Computed values

formula, symmetry, theory, ρ_calc [g/cm^3], E_compound − E_competing phases [meV atom⁻¹]
Sr2CoSi2O7, P42/mnm, r²SCAN+U, 4.00, 12